First-principles data

Q: What does HSE give for triclinic Ca2NiTe4O10Cl2 (P-1)?
A: The theoretical widest band gap in the vicinity of the Fermi level is 4.484 eV, the theoretical energy separation between the highest filled and lowest empty states is 4.484 eV and the largest atomic spin magnetic moment is 1.719 μ_B.

Task: estimate the GGA-PBEsol result for hexagonal Pd2AgZn6 (P-62m).
Answer: mean atomic volume 14.3 Å³/atom

Q: What does HSE give for the (11-20) surface of Mg2Cd2Se3Te (R3m) (10.8 Å film)?
A: The theoretical lowest direct bandgap is 2.301 eV.

Q: What does GGA-PBEsol give for Ti substituting for In in a sheet of InSbSe3 (1 in 4) (remark: doubtful)?
A: The substitution energy is -1.33 eV.

Q: What does SOGGA give for Sb on the Cr site in tetragonal V2CrMn (P4/mmm) (1-in-8 replacement)?
A: The near-Fermi-level density of states (DOS, window half-width ≈ 0.4 eV) is 0.705 states/eV per atom.

Task: estimate the BLYP result for the (100) tetragonal W2CoPt surface (I4/mmm) (9.4 Å slab).
Answer: theoretical energy gap 0.00 eV

Q: What does GGA-PBEsol give for the (010) triclinic AuSbS2 surface (P-1) (11.6 Å slab)?
A: The conduction band minimum below the vacuum level is 4.33 eV.

Task: estimate the PBEsol+D3(BJ) result for a slab model of the (010) surface of Ga2PSb (approximately 7 Å in thickness, {11-20}-oriented with respect to the parent hexagonal axes).
Answer: work function φ 4.58 eV

Q: What does HSE give for the (010) surface of InSn5 (Cmmm) (14.4 Å film)?
A: The theoretical energy gap is 0.00 eV.

Task: estimate the r²SCAN result for trigonal Co2PtTe6 (P-31m).
Answer: mean atomic volume 24.2 Å³/atom

Q: What does GGA-PBEsol give for the (010) monoclinic InGa2PSb2 surface (Cm) (8.5 Å slab)?
A: The ionisation energy is 4.72 eV.

Q: What does HSE give for orthorhombic Ba2SnGe (Amm2)?
A: The near-Fermi-level density of states (DOS, window half-width ≈ 0.2 eV) is 0.235 states/eV per atom and the average electron speed at the Fermi level is 4.028 10⁵ m/s.

Task: estimate the DFT-LDA result for the (001) orthorhombic TaV2Si6 surface (C222) (6.4 Å slab).
Answer: work function φ 4.31 eV

Q: What does HSE06+D3(BJ) give for a neutral O interstitial in HfZrTaS6 (P312) (27-atom cell)?
A: The near-Fermi-level density of states (DOS, window half-width ≈ 0.4 eV) is 0.262 states/eV per atom.

Q: What does GAM give for the (100) monoclinic Fe2Pd8Al surface (C2/m) (19.8 Å slab)?
A: The magnetic moment per atom is 0.75 Bohr magnetons per atom.

Task: estimate the r2SCAN+rVV10 result for Ni substituting for Pt in PtAg3 (P-6m2) (1 in 9) (remark: doubtful: it includes the strain energy of another functional's geometry).
Answer: substitution energy 0.83 eV